Within r2SCAN, La2RhPt3Sn4 in No. 115 (P = 6 GPa) is found to have a change in volume of -4.524 %.

Within r2SCAN, Y4GeBiSe2 in No. 74 (Imma ordered phase, 46% dissimilar pairs) is found to have a density of states within about 0.4 eV of the Fermi level of 0.270 states/eV per atom and an energy relative to the P2/m order of 0.732 meV/atom.